DFT results

compound & space group & case & functional & remark & result \\
\hline
amorphous Al₂O₃ with 7.2 OH/nm² & - & band of the bend of OH bonded to Al (one mode per cell) at the reacting site before the step O-H* + SiMe3(NMe2) → O-SiMe3* + HNMe2, 1.1 nm² cell & PBEsol & not checked against measurements; one small patch, and a learned potential made the glass; rough, from few k-points & in-plane IR intensity per cell (x + y) 110 km/mol \\
gas-phase reaction e + SnCl₂(OH₂) → SnCl(OH₂) + Cl⁺ + 2e & - & - & r2SCAN-D4//ωB97X-D3(BJ) & not checked against measurements & thermochemical threshold at 0 K 17.23 eV \\
electron-attachment-induced fragmentation of vapor-phase InCl₃(PH₃) into InCl₂(PH₃)⁻ and neutral Cl & - & - & CCSD(T)//ωB97X-D3(BJ) & not checked against measurements & thermochemical threshold at 0 K 0.87 eV \\
Pt & Fm-3m & interstitial Cl, most stable site, Cl next to 4 Pt, Cl taken from HCl with release of H2 & r2SCAN+rVV10 on rescaled r2SCAN geometries & not checked against measurements; run without spin, though r2SCAN would give the crystal moments; the small cell strains the interstitial, raising its energy & dissolution energy neglecting zero-point vibrations 6.22 eV; heat of solution with the ZPE correction calculated in r2SCAN 6.25 eV \\
C-substituted Si₃Ge (P-4m2, 4.17% of the Si sublattice, dopant concentration 1.5×10²¹ cm⁻³) & - & ordered alloy, periodic array of neutral dopants, site beside 4 Si, at the undoped r2SCAN lattice, site symmetry -42m, no spin-orbit coupling & HSE06 on r2SCAN geometries & not checked against measurements; another form is close in energy, and other methods may prefer it & EV(doped) − EV(undoped) with the host cores aligned 0.002 eV; spectral weight retained by the valence band edge 93 %; C contribution to the valence band maximum 2.6 %; energy shift of the bottom of the conduction band on doping, with the cores of the host atoms lined up -0.049 eV; Bloch character retained by the conduction band edge 98 %; C-projected weight of the conduction-band edge 0.0 % \\
O-site Cl dopant in amorphous InGaZnO (In/Ga/Zn = 10/1/1) & - & charge -1, as a chloride ion, with two electrons trapped near it, with Cl bonded to In at 2.51 Å, In at 3.00 Å & r2SCAN & a learned potential made the glass; the ion has left its site, so it's more like an interstitial near a neutral vacancy & highest harmonic vibrational frequency of the defect atoms (host fixed) 263 cm⁻¹; Bader charge on that Cl atom -0.68 e \\
Σ11 (113)[1-10] symmetric tilt grain boundary in bcc Nb & - & - & r2SCAN + Landauer transport & this method missed its lab check & specific resistance 0.605 fΩ m²; R̄ 53.5 %; area-normalised Landauer conductance, G/A 0.8853 ×10¹⁵ S/m² \\
CH₂N adspecies on the Si termination of Mo₃Si(110) & - & - & rev-vdW-DF2 & - & Bader net charge Q_ads -1.26 e; ΔΦ upon adsorption (1 adsorbate per 1.35 nm²) -0.16 eV; highest unscaled harmonic adsorbate frequency ω_max 3082 cm⁻¹ \\